{"formula": "ordered Ta₀.₇₅Nb₀.₂₅", "sg": "Pm3̄n", "case": "(111) facet", "xc": "r2SCAN meta-GGA", "vacuum work function [eV]": 3.77}
{"formula": "KGa5SnP6", "sg": "P3m1", "case": "(11-20) surface", "xc": "r2SCAN meta-GGA", "vacuum work function [eV]": 4.59}
{"formula": "ScZr₂N₃", "sg": "P3̄m1", "case": "(101̄2) facet", "xc": "GGA-PBEsol", "vacuum work function [eV]": 2.29}
{"formula": "MgCu2-type BaPd₂", "case": "(100) facet", "xc": "r2SCAN+rVV10", "vacuum work function [eV]": 2.85}
{"formula": "C15 LaMg₂", "sg": "Fd3̄m", "case": "(100) facet", "xc": "r2SCAN meta-GGA", "vacuum work function [eV]": 3.18}
{"formula": "ZrNb₅C₅", "sg": "C2/m", "case": "(101) facet", "xc": "r2SCAN meta-GGA", "vacuum work function [eV]": 3.69}
{"formula": "VMn₂Co₃Ge₂P", "sg": "Amm2", "case": "(140) facet", "xc": "r2SCAN meta-GGA", "vacuum work function [eV]": 4.46}
{"formula": "ScNi₂B₂C", "sg": "I4/mmm", "case": "(213) facet, spin-restricted", "xc": "r2SCAN meta-GGA", "vacuum work function [eV]": 4.12}
{"formula": "Na₄Ag₂O", "sg": "P4/nmm", "case": "(001) facet", "xc": "r2SCAN meta-GGA", "vacuum work function [eV]": 2.33}
{"formula": "ZnCrTe₂", "sg": "I4̄2d", "case": "(110) facet", "xc": "r2SCAN meta-GGA", "vacuum work function [eV]": 5.06}
{"formula": "Sc3As2S", "sg": "Immm", "case": "(010) surface", "xc": "r2SCAN+rVV10", "vacuum work function [eV]": 3.41}
{"formula": "TiMo₂", "sg": "P3̄m1", "case": "(101̄1) facet", "xc": "r2SCAN+rVV10", "vacuum work function [eV]": 3.96}
{"formula": "Pt₃Zn₂Ga", "sg": "Pmmm", "case": "(100) facet", "xc": "r2SCAN+rVV10", "vacuum work function [eV]": 4.58}
{"formula": "Os₂B", "sg": "P6₃/mmc", "case": "(202̄1) facet", "xc": "r2SCAN meta-GGA", "vacuum work function [eV]": 5.17}
{"formula": "MgHf5N6", "sg": "C2/m", "case": "(10-1) surface", "xc": "r2SCAN meta-GGA", "vacuum work function [eV]": 1.83}
{"formula": "In3SbTe2", "sg": "Immm", "case": "(011) surface", "xc": "r2SCAN+rVV10", "vacuum work function [eV]": 4.42}
{"formula": "RuB", "sg": "P6₃/mmc", "case": "(101̄2) facet", "xc": "r2SCAN meta-GGA", "vacuum work function [eV]": 4.86}
{"formula": "Cr₂B₅", "sg": "P3̄m1", "case": "(101̄3) facet", "xc": "r2SCAN meta-GGA", "vacuum work function [eV]": 4.81}
{"formula": "Sr2RhCd", "sg": "P21/m", "case": "(10-1) surface", "xc": "r2SCAN meta-GGA", "vacuum work function [eV]": 2.34}
{"formula": "NaAu", "sg": "Fm3̄m", "case": "(331) facet", "xc": "r2SCAN meta-GGA", "vacuum work function [eV]": 2.56}
{"formula": "Hf₅Al₃N", "sg": "P6₃/mcm", "case": "(101̄0) facet", "xc": "r2SCAN meta-GGA", "vacuum work function [eV]": 4.64}
{"formula": "LiNi₂Al", "sg": "Fm3̄m", "case": "(210) facet", "xc": "r2SCAN meta-GGA", "vacuum work function [eV]": 3.86}
{"formula": "TaNb2Mo3", "sg": "P-3m1", "case": "(10-10) surface", "xc": "r2SCAN meta-GGA", "vacuum work function [eV]": 3.86}
{"formula": "HfIrAs", "sg": "Pnma", "case": "(210) facet", "xc": "r2SCAN+rVV10", "vacuum work function [eV]": 4.35}
{"formula": "Li₂MgGa₄", "sg": "P6₃/mmc", "case": "(112̄1) facet", "xc": "r2SCAN meta-GGA", "vacuum work function [eV]": 3.69}
{"formula": "RuO₂", "sg": "P4₂/mnm", "case": "(101) facet", "observed": "RuO2 (tetragonal, P42/mnm): work function = 5.2 eV", "xc": "r2SCAN meta-GGA", "vacuum work function [eV]": 5.31}
{"formula": "Zr6Os2Ir", "sg": "I4/mmm", "case": "(112) surface", "xc": "r2SCAN meta-GGA", "vacuum work function [eV]": 3.57}
{"formula": "Ta3Ru", "sg": "Fm-3m", "case": "(331) surface", "xc": "r2SCAN meta-GGA", "vacuum work function [eV]": 4.36}
{"formula": "Ca₂Pd₂Sn", "sg": "C2/c", "case": "(101) facet", "xc": "r2SCAN meta-GGA", "vacuum work function [eV]": 3.45}
{"formula": "Hf₅Si₃B", "sg": "P6₃/mcm", "case": "(101̄2) facet", "xc": "GGA-PBEsol", "vacuum work function [eV]": 4.00}
{"formula": "Sc₁₂C₅S₇", "sg": "P3̄1m", "case": "(112̄2) facet", "xc": "r2SCAN meta-GGA", "vacuum work function [eV]": 3.36}
{"formula": "rock-salt WC", "case": "(100) facet", "observed": "WC (P-6m2): work function = 3.6 eV (298 K)", "xc": "GGA-PBEsol", "vacuum work function [eV]": 4.57}